DFT results

Formula, Space group, System, Theory, Remark, Result
non-crystalline SiO2 carrying 4.1 Si-CH3 moieties per nm², -, "etch step (*O)3Si(CH3) + HF(g) + NH3(g) → (*O)2SiF(CH3) + *OH + NH3(g) (HF breaking the Si-O back bond, with NH3 as the proton's relay), surface Si with pre-reaction bonds to O of 1.62, 1.64 and 1.67 Å and to C of 1.85 Å, of which the 1.62 Å one breaks, lateral cell area 1.45 nm²", r2SCAN+rVV10, this method missed its lab check on barriers; may include the release of crowding strain; one patch of a glass that a learned potential made; one site of one small amorphous model, activation barrier (from the adsorbed state) 0.58 eV; transition-state energy (relative to the separated reactants) -0.55 eV; reverse barrier (from the adsorbed products) 0.21 eV
isolated neutral Rb–Te atom pair, -, "lowest state found, E(AB) − E(A) − E(B)", scalar-relativistic CCSD(T), not checked against measurements, interaction energy (0.4 Å apart) 5346.3 eV; interaction energy (0.45 Å apart) 3796.0 eV; interaction energy (0.5 Å apart) 2791.0 eV; interaction energy (0.6 Å apart) 1621.8 eV; interaction energy (0.7 Å apart) 980.2 eV; interaction energy (0.8 Å apart) 596.0 eV
reaction MoCp(NH)* → MoCpN* + H* on Mo/N-terminated β-Mo2N(001), -, -, rev-vdW-DF2, this method missed its lab check, activation barrier from the adsorbed reactant 1.23 eV
amorphous oxide with a metal composition of In:Ga:Zn = 2:1:1, -, "O atom (bonded to 3 In and 1 Ga; 2.56 Å from the defect) at an O vacancy (charge 0; the missing O was bonded to 2 In, 1 Ga and 1 Zn; nearest metals Zn at 1.4 Å, In at 2.3 Å, In at 2.4 Å, Ga at 2.4 Å and Zn at 3.5 Å)", r2SCAN, such values missed their lab check; a learned potential made the glass; it may ionize in a larger cell, quadrupole coupling C_Q of ¹⁷O 3.88 MHz; field-gradient asymmetry η 0.48
fragmentation of adsorbed SiHN(CH3)2 into N(CH3)2 and SiH adspecies on Si-terminated t-MoSi2(112), -, -, harmonic transition-state theory on rev-vdW-DF2, this method missed its lab check on barriers; the surface itself rearranges, "log10 of the forward rate constant in s⁻¹ (200 °C) 12.4; log10 of the forward rate constant in s⁻¹ (300 °C) 12.5; log10 of the forward rate constant in s⁻¹ (400 °C) 12.6; log10 of the backward rate constant in s⁻¹ (300 °C, per site at unit coverages) 11.2"
rutile TiO2 supercell of 8 formula units with 1 Ti replaced by Mg and another 1 Mg added interstitially, -, "stress-free P1 cell, most stable atomic arrangement found, axes from the ideal rutile unit cell (a ≤ b)", PBEsol, the same calculation in PBEsol on the r2SCAN+rVV10 structure missed its lab check, optical permittivity along a 5.17; optical permittivity along b 5.02; optical permittivity along c 6.11
the gas-phase dissociative electron attachment e⁻ + WH2F4 → WH2F3⁻ + F, -, -, B2GP-PLYP-D3(BJ)//ωB97X-D3(BJ), not checked against measurements; a ground state's spin is unsure, thermochemical threshold energy at 0 K 2.74 eV
reaction Ru(EtCp)2* → Ru(EtCp)* + (EtCp)* on Ru(0001) precovered with 5.0 H per nm², -, in-plane cell area 1.59 nm², rev-vdW-DF2, "this method missed its lab check on clean surfaces' barriers; the search may have missed a lower arrangement of the layer; a lower path, on which other bonds change too, may exist; the path may rise further; only an estimate, as no saddle converged", activation barrier from the adsorbed reactant 1.80 eV; energy of the transition state relative to the gas-phase reactant 0.37 eV
isolated neutral K–Os atom pair, -, "lowest state found, V(r)/(Z_1Z_2e²/4πε_0r)", scalar-relativistic r2SCAN, "not checked against measurements; lacks spin-orbit coupling, which matters here", screening function (1.6 Å apart) 0.000686; screening function (1.8 Å apart) 0.000289; screening function (2 Å apart) 0.000111; screening function (2.2 Å apart) -2.01e-05; screening function (2.4 Å apart) -0.000111
o-hafnium(IV) oxide, Pca2_1, "migration of the hydrogen interstitial, path: the lowest for long-range travel along one line, charge -1", PBEsol, not checked against measurements, lowest principal value of the saddle's elastic dipole less the ground state's orientation average (positive if it expands the crystal) -13.6 eV; middle principal value of the saddle's elastic dipole less the ground state's orientation average (positive if it expands the crystal) -1.6 eV; highest principal value of the saddle's elastic dipole less the ground state's orientation average (positive if it expands the crystal) 5.7 eV
amorphous Al2O3 with 7.2 OH per nm², -, "reaction [C8H17S]* + Mo(CO)6 → [C8H17S]Mo(CO)5* + CO at a full inhibitor layer of 1-octanethiol (bound by OctSH + OH* → C8H17S* + H2O; 4.5 per nm²), 1.11 nm² cell", r2SCAN+rVV10, not checked against measurements; one patch of a glass that a learned potential made; the slab has a lower form, reaction energy (from the separated reactants to the adsorbed products) 1.98 eV
oxygen vacancy in amorphous InGaZnO4 (cooling rate 3 K/ps), -, "168-atom cell, configuration 3", HISS + transition-state theory with r2SCAN prefactors, a learned potential made the glass; not checked against measurements, "log10 of the defect's diffusivity in cm²/s (at 100 °C, Fermi level at the conduction band minimum, with trapping at charge 0) -25.0; log10 of the defect's diffusivity in cm²/s (at 200 °C, Fermi level at the conduction band minimum, with trapping at charge 0) -19.8; log10 of the defect's diffusivity in cm²/s (at 300 °C, Fermi level at the conduction band minimum, with trapping at charge 0) -16.4; log10 of the defect's diffusivity in cm²/s (at 400 °C, Fermi level at the conduction band minimum, with trapping at charge 0) -14.1"
amorphous In-Ga-Zn oxide (In:Ga:Zn = 4:2:3), -, "O atom (bonded to 2 In and 1 Ga; 2.52 Å from the defect) at interstitial H (charge -1; as H on metal; nearest metals In at 1.7 Å, In at 2.1 Å, Zn at 2.9 Å, Ga at 3.0 Å and In at 3.1 Å)", LAK on r2SCAN geometries, such values missed their lab check; a learned potential made the glass; usually not the lowest form at this charge, quadrupole coupling C_Q of ¹⁷O 3.89 MHz
"bare Si(100), with buckled dimers (p(2×2))", -, "surface Si atom (bonded to 3 Si, and to Al of the adsorbate; 0.1 Å below the adsorbate-free surface's top heavy atom; one of 2 alike) beside reacted AlEt3 (split into C4H10Al (on Si) and C2H5 (on Si)), coverage 0.85 per nm²", r2SCAN on r2SCAN+rVV10 geometries, other products may be lower, "Bader charge of Si (ground state) -0.30 e; Bader charge of Si (with the core hole, counting its charge) -1.43 e; range of the initial-state Si 2p3/2 shifts over the like atoms (highest less lowest) 0.27 eV"
amorphous Ta2O5 surface with an OH density of 4.7 nm⁻², -, "reaction O-H* + MoCl5 → O-MoCl4* + HCl at a full inhibitor layer of (dimethylamino)trimethylsilane (bound by SiMe3(NMe2) + H* → SiC3H9* + C2H7N; 3.9 per nm²), less one molecule per cell,, 1.27 nm² supercell, gas pressure 10 Pa", transition-state theory on optB88-vdW//r2SCAN+rVV10, "not checked against measurements; a product has no bond to the surface, and might desorb; a surface atom is drawn up, over an unknown barrier; from a constrained structure, not a true saddle; one patch of a glass that a learned potential made; the slab has a lower form; the true top may be higher; with estimated vibrations", "log10 of the net rate per site in s⁻¹, ignoring competing reactions (250 °C) -7.7; log10 of the net rate per site in s⁻¹, ignoring competing reactions (400 °C) -6.1; log10 of the net rate per site in s⁻¹, ignoring competing reactions (550 °C) -5.0"
hexagonal TaSi2 (tantalum disilicide), P6_222, "gold diffusion by exchange with a vacancy, substitutional on the Si site, paired with V_Si", r2SCAN, -, Bader charge of Au (in the lowest state) -0.98 e; magnetic moment of Au (in the lowest state) 0.0 μB; relaxation volume (in the lowest state) 5.5 Å³; shortest Au-Si distance (in the lowest state) 2.62 Å; shortest Au-Ta distance (in the lowest state) 2.68 Å